We ran DFT-PBEsol on PbSi7 [R3m, #160] and found that its density of states within about 0.2 eV of the Fermi level is 0.149 states/eV per atom. When Pd2GeBi [Cm, #8] is calculated with PW91, the density of states within about 0.2 eV of the Fermi level is 0.353 states/eV per atom. We ran DFT (LDA) on rhenium ditelluride [P-3m1, #164] and found that its density of states within about 0.2 eV of the Fermi level is 0.912 states/eV per atom, its mean Fermi velocity is 2.648 10⁵ m/s, its spin polarisation near the Fermi level is 36.39 % and its largest spin moment on one atom is 0.769 μB. When Hf2S2SeTe [P3m1, #156] (same cell size and shape as Mo2S2SeTe) is calculated with DFT (r2SCAN), the density of states within about 0.2 eV of the Fermi level is 0.569 states/eV per atom. We ran DFT-PBE on SnSSe [R3m, #160] and found that its density of states within about 0.2 eV of the Fermi level is 0.322 states/eV per atom and its mean Fermi velocity is 5.577 10⁵ m/s. We ran DFT (LDA) on CdSrHg2 [Fm-3m] and found that its density of states within about 0.2 eV of the Fermi level is 0.436 states/eV per atom and its mean Fermi velocity is 8.923 10⁵ m/s. When Ni2In-type Mn2Sn is calculated with DFT (LDA) (remark: doubtful), the density of states within about 0.2 eV of the Fermi level is 0.967 states/eV per atom. We ran WC on Ni4AuCuSn2 [Amm2, #38] and found that its density of states within about 0.2 eV of the Fermi level is 0.593 states/eV per atom. When AgCu2Sn [R3m, #160] (pressure: 8 GPa) is calculated with PBEsol+D3(BJ), the density of states within about 0.2 eV of the Fermi level is 0.212 states/eV per atom. When a 2D slab of MoReSe4 is calculated with DFT-PBEsol, the density of states within about 0.2 eV of the Fermi level is 0.420 states/eV per atom. We ran r2SCAN+D3(BJ)-ATM on NbZr2O6 [P-3m1, #164] (remark: doubtful: the average over energy may be far from the value at the Fermi level itself, and can even change the other way) and found that its density of states within about 0.2 eV of the Fermi level is 0.673 states/eV per atom. We ran PBEsol+SOC on LiMgPtSn [F-43m, #216] and found that its density of states within about 0.2 eV of the Fermi level is 0.269 states/eV per atom and its mean Fermi velocity is 9.297 10⁵ m/s. When NbHfC2 [R-3m, #166] is calculated with DFT (LDA), the density of states within about 0.2 eV of the Fermi level is 0.320 states/eV per atom and the mean Fermi velocity is 6.310 10⁵ m/s. When NiAg2Cu4 [I4mm, #107] (-1.5% (001) biaxial strain) is calculated with vdW-DF-C09, the density of states within about 0.2 eV of the Fermi level is 0.347 states/eV per atom. We ran WC on YZrS2 [R-3m] (at 6 GPa) and found that its density of states within about 0.2 eV of the Fermi level is 0.452 states/eV per atom and its mean Fermi velocity is 7.591 10⁵ m/s. We ran DFT-PBEsol on HfZrWC [P-6m2] (-3% uniaxial strain along [0001], other dimensions held) and found that its density of states within about 0.2 eV of the Fermi level is 0.846 states/eV per atom, its energy relative to the unstrained cell is 13.84 meV/atom and its uniaxial stress, positive in tension is -9.238 GPa. When TiNbC2 [P4/mmm, #123] is calculated with DFT-PBEsol, the density of states within about 0.2 eV of the Fermi level is 0.324 states/eV per atom and the mean Fermi velocity is 6.338 10⁵ m/s. We ran DFT-PBE on CoNiGeSi [P21, #4] and found that its density of states within about 0.2 eV of the Fermi level is 0.473 states/eV per atom. When Mo3CrN4 [P-6m2, #187] (-1.6% (0001) biaxial strain) is calculated with r2SCAN+SOC, the density of states within about 0.2 eV of the Fermi level is 0.475 states/eV per atom, the energy relative to the unstrained cell is 11.41 meV/atom and the mean in-plane stress, positive in tension is -12.50 GPa. When a sheet of Re2VS4Se2 is calculated with DFT (r2SCAN), the density of states within about 0.2 eV of the Fermi level is 0.353 states/eV per atom. When CoPtB2 [Amm2, #38] is calculated with DFT-PBEsol, the density of states within about 0.2 eV of the Fermi level is 0.430 states/eV per atom and the mean Fermi velocity is 3.932 10⁵ m/s. When Fe3In [Pm-3m] (on the lattice of Pt3In) is calculated with PW91, the density of states within about 0.2 eV of the Fermi level is 0.904 states/eV per atom, the mean Fermi velocity is 2.644 10⁵ m/s, the spin polarisation near the Fermi level is -49.92 % and the largest spin moment on one atom is 2.713 μB. When Li2AgIn [Fm-3m, #225] is calculated with DFT (LDA), the density of states within about 0.2 eV of the Fermi level is 0.281 states/eV per atom, the mean Fermi velocity is 11.39 10⁵ m/s, the shear modulus (Hill average) is 29.74 GPa, the Young's modulus (Hill average) is 76.34 GPa, the elastic constant C11 is 74.83 GPa and the elastic constant C12 is 50.75 GPa. When Hf5Al2C3 [R-3m, #166] (uniaxially strained by -3.6% along [11-20], zero transverse strain) is calculated with DFT-PBE (remark: doubtful), the density of states within about 0.2 eV of the Fermi level is 0.256 states/eV per atom.